Q: What does DFT (r2SCAN) give for Li4CrReO6 in C2?
A: The mean spins with what they induce (Cr) is 2.89 μB and the mean spins with what they induce (Re) is 1.87 μB.

Q: What does r2SCAN+rVV10 give for La₆SiP₂Se₃ in C2/m?
A: The wavelength (dip in reflectance) is 620 nm and the reflectance (dip in reflectance) is 21 %.

Q: What does DFT (r2SCAN) give for Ba₂Si₃O₈ in P2₁/c?
A: The bulk modulus is 64 GPa.

Task: estimate the DFT (r2SCAN) result for HfTaB₄ in P6/mmm.
Answer: states at the Fermi level 0.20 per eV per atom

Task: estimate the DFT (r2SCAN) result for Ca₂Ag₃Ge₂ in C2/m.
Answer: field gradient Vzz (Ca) 1.07 ×10²¹ V/m², field gradient's asymmetry (Ca) 0.33, quadrupole coupling size (Ca) 1.06 MHz, highest NQR line (Ca) 0.225 MHz, field gradient Vzz (Ge) 8.93 ×10²¹ V/m² and field gradient's asymmetry (Ge) 0.96

Task: estimate the hybrid DFT (HSE06) result for Rb3CrF6 in Fm-3m.
Answer: calculated band gap 6.04 eV

Task: estimate the DFT (r2SCAN) result for CuIn₂SeS₃ in P1.
Answer: field gradient Vzz (Cu) -6.14 ×10²¹ V/m², field gradient's asymmetry (Cu) 0.80, quadrupole coupling size (Cu) 32.7 MHz, highest NQR line (Cu) 18.0 MHz, field gradient Vzz (Se) -13.4 ×10²¹ V/m² and field gradient's asymmetry (Se) 0.29

Q: What does r2SCAN+rVV10 give for Rb₂NbSe₂S in C2/m?
A: The electrons per atom (filled shells, Rb 4p) is 6.0, the band centre from the valence band top (filled shells, Rb 4p) is -11.30 eV, the electrons per atom (filled shells, Nb 4d) is 4.0, the electrons per atom (filled shells, Se 4p) is 4.8, the band centre from the valence band top (filled shells, Se 4p) is -2.30 eV and the electrons per atom (filled shells, S 3p) is 4.6.

Q: What does DFT (r2SCAN) give for recoil-free γ-ray resonance absorption by tin-119 in LaPd₆Sn in P4/mmm?
A: The isomer shift against CaSnO3 or SnO2 (Sn) is 1.73 mm/s, the quadrupole splitting (Sn) is 0.39 mm/s, the field gradient Vzz (Sn) is -4.73 ×10²¹ V/m² and the field gradient's asymmetry (Sn) is 0.00.

Task: estimate the DFT (r2SCAN) result for Y₂ScCu₆ in P6/mmm.
Answer: shear modulus 21.5 GPa, Young's modulus 59.7 GPa, Poisson ratio 0.39, density 6.44 g/cm³, hydrostatic bulk modulus 85.4 GPa and universal anisotropy index 0.39

Task: estimate the r2SCAN+U+rVV10 result for NaFe₂Cl₈ in C2/m.
Answer: electron density of states mass 18 m_e, effective density of conduction states at 300 K 1.9e+21 per cm³, distance to the next conduction band of its spin 1.68 eV, hole mass 4.0 m_e, hole density of states mass 6.9 m_e and effective density of valence states at 300 K 4.5e+20 per cm³

Task: estimate the DFT (r2SCAN) result for Ir in P6₃/mmc.
Answer: wavelength (dip in reflectance) 480 nm and reflectance (dip in reflectance) 71 %

Q: What does DFT (r2SCAN) give for MnZr2TiS6 in R3?
A: The nearest neighbours (Mn–S) is 2.50 Å, the nearest neighbours (Ti–S) is 2.51 Å and the nearest neighbours (Zr–S) is 2.56 Å.

Task: estimate the DFT (r2SCAN) result for YCuZnSi₂ in I-4m2.
Answer: mean Bader charge (Y) 1.67 e, mean Bader charge (Cu) -0.29 e, mean Bader charge (Zn) 0.01 e and mean Bader charge (Si) -0.70 e

Q: What does DFT (r2SCAN) give for SrCuSi in P6₃/mmc?
A: The electrons per atom (filled shells, Cu 3d) is 9.7, the band centre from the Fermi level (filled shells, Cu 3d) is -3.03 eV, the electrons per atom (filled shells, Si 3p) is 3.8 and the band centre from the Fermi level (filled shells, Si 3p) is -1.73 eV.

Task: estimate the r2SCAN+rVV10 result for Ba₈As₅Cl in I-4.
Answer: energy of formation -1.58 eV per atom

Task: estimate the DFT (r2SCAN) result for YScIr in P-62m.
Answer: mean Bader charge (Y) 1.58 e, mean Bader charge (Sc) 1.40 e and mean Bader charge (Ir) -2.98 e

Q: What does DFT (r2SCAN) give for HoCoGa in Pnma?
A: The mean Bader basin volume (Ho) is 16.6 Å³, the mean Bader basin volume (Co) is 17.2 Å³ and the mean Bader basin volume (Ga) is 19.3 Å³.

Task: estimate the DFT (r2SCAN) result for La2Ga3Sn3 in Pmmm.
Answer: interband ε2 (0.5 eV) 66, interband ε2 (0.75 eV) 58, interband ε2 (1 eV) 53, interband ε2 (1.25 eV) 45, interband ε2 (1.5 eV) 40 and interband ε2 (2 eV) 25

Q: What does DFT (r2SCAN) give for HfCoC in P-62m?
A: The shear modulus is 146 GPa, the Young's modulus is 366 GPa, the Poisson ratio is 0.26, the density is 12.4 g/cm³, the hydrostatic bulk modulus is 251 GPa and the universal anisotropy index is 0.10.

Task: estimate the DFT (r2SCAN) result for CsCeF₅ in Immm.
Answer: distance to the next valence band 0.09 eV

Task: estimate the r2SCAN shifted to the HSE06 gap with spin–orbit coupling result for PbIBr in P3m1.
Answer: calculated onset above band gap 0.06 eV, onset of direct absorption at 10 per μm 2.95 eV, direct absorption at 589 nm 0.00 per μm and efficiency of an ideal solar cell 0.5 μm thick by direct absorption 12.8 %

Q: What does DFT (r2SCAN) give for MnPd₃Ge₂ in Pnma?
A: The plasma frequency is 3.26 eV, the rms Fermi velocity is 4.56 ×10⁵ m/s, the resistivity times mean free path is 25.1 ×10⁻¹⁶ Ω m², the lowest plasma frequency is 2.85 eV, the highest plasma frequency is 3.93 eV and the resistivity times mean free path along best axis is 15.8 ×10⁻¹⁶ Ω m².

Q: What does r2SCAN+rVV10 give for KCdPuBr6 in P-31c?
A: The net moment is 0.56 μB per atom.